Calculated properties

rhombohedral Mg₅ZnO₆ [R3], Ag replacing Mg (site 3 of 3), sublattice concentration 1/20
functional: DFT (r2SCAN)
calculated maximum bandgap in the neighbourhood of the Fermi energy: 2.100 eV
calculated energy separation between the highest filled and lowest empty states: 0.524 eV